First-principles data

cubic purple gold (AuAl2) (Fm-3m), aluminum-on-gold antisite by RPBE + dilute-defect thermodynamics (remark: not checked against measurements) → apparent activation energy of defect formation at 300 °C in the perfectly stoichiometric compound 1.17 eV, E_f^eff (300 °C, 0.2 at.% excess Al) 0.00 eV, E_f^eff (300 °C, 0.2 at.% excess Au) 2.33 eV
tetragonal niobium trialuminide (Al3Nb) (I4/mmm), niobium vacancy defect, D0_22 structure by r2SCAN + dilute-defect thermodynamics (remark: this method missed its lab check on diffusion in compounds) → apparent activation energy of defect formation at 300 °C in the perfectly stoichiometric compound 1.87 eV, E_f^eff (300 °C, 0.2 at.% excess Al) 0.00 eV, E_f^eff (300 °C, 0.2 at.% excess Nb) 3.26 eV
Mo5Si3 (I4/mcm), Mo vacancy, site of multiplicity 16 and symmetry m.. by r2SCAN + dilute-defect thermodynamics (remark: this method missed its lab check on diffusion in compounds) → apparent activation energy of defect formation at 300 °C in the perfectly stoichiometric compound 1.87 eV, E_f^eff (300 °C, 0.2 at.% excess Mo) 2.30 eV, E_f^eff (300 °C, 0.2 at.% excess Si) 1.24 eV
tetragonal Ru2Al3 intermetallic (I4/mmm), ruthenium self-interstitial, most favourable hollow-site position identified, excluding dumbbell configurations by RPBE + dilute-defect thermodynamics (remark: not checked against measurements; uses lower magnetic states in which it wasn't relaxed) → apparent activation energy of defect formation at 300 °C in the perfectly stoichiometric compound 5.72 eV, E_f^eff (300 °C, 0.2 at.% excess Al) 6.78 eV, E_f^eff (300 °C, 0.2 at.% excess Ru) 4.65 eV